| Crystal | Case | Method | Remark | Vibrational zero-point correction to the saddle-point energy for permeation, measured from the free gas [eV] |
|---|---|---|---|---|
| individual H2O molecule on an unsupported, one-atom-thick h-BN membrane perforated by removing one six-atom ring, with each of the 6 rim atoms bonded to one hydrogen atom | - | r²SCAN+rVV10 | - | 0.089 |
| one Cl2 molecule on freestanding O-doped porous graphene (pore of one missing six-atom ring, 6 substitutional O atoms at the rim) | - | r²SCAN+rVV10 | - | 0.030 |
| one Xe atom on free-standing monolayer h-BN with a ten-atom hole (two fused rings) whose 8 rim atoms each carry one H | the relaxed defect's two sides differ, and one is called the upper | r²SCAN+rVV10 | - | 0.010 |
| one Ar atom on free-standing monolayer h-BN with a triangular nine-atom hole (six B and three N) whose 9 rim atoms each carry one H | - | r²SCAN+rVV10 | - | 0.014 |
| one He atom on free-standing pristine monolayer h-BN | - | r²SCAN+rVV10 | - | 0.214 |
| one Ar atom on suspended graphene with a hexagonal hexavacancy whose 6 edge carbons are substituted with O | - | r²SCAN+rVV10 | - | 0.021 |
| one Ne atom on free-standing monolayer h-BN with a four-atom hole (one N and its three neighbours) whose 6 rim atoms are replaced by O | - | r²SCAN+rVV10 | - | 0.025 |
| one Ne atom on free-standing monolayer 1H-WS2 with two S vacancies, one in each face and as close as they can be | - | r²SCAN+rVV10 | bonds of the sheet break open; new bonds form within the sheet | 0.030 |
| N2/SiO2 (single molecule on a pristine free-standing hexagonal bilayer) | - | r²SCAN+rVV10 | - | 0.057 |